rev-vdW-DF2 gives RhCl(CO)2 adsorbed on Rh(211) precovered with 7.5 NH per nm² (1.07 nm² cell) (remark: the layer rearranges into a higher form than its reference, and a lower one may exist; an adsorbed state may be short-lived) a shortest adsorbate-surface Rh-Rh bond length of 2.61 angstrom, a d_min(C–Rh), adsorbate C to surface Rh of 2.04 angstrom, a d_min(Cl–Rh), adsorbate Cl to surface Rh of 2.45 angstrom, a r_max(Rh–C), adsorbate-internal bonds of 1.94 angstrom, an intra-adsorbate C–O bond length of 1.19 angstrom and an intra-adsorbate Rh–Cl bond length of 2.52 angstrom.